Computed values

| formula | space group | system | method | result | experimental value |
|---|---|---|---|---|---|
| rock-salt CaS | #225 | Bi_S center, 6.25% Bi doping | r2SCAN0+D4 | calculated max. energy gap near EF 2.321 eV; calculated occupied-unoccupied gap 0.000 eV; net spin magnetization integrated over the cell 1 Bohr magnetons; maximum local spin moment 0.338 Bohr magnetons | undoped CaS (Fm-3m): band gap 4.41 eV |
| zinc-blende AlP | - | (110)-oriented surface, 7.7 Å thick film | HSE06 | VBM depth below vacuum 6.3 eV | - |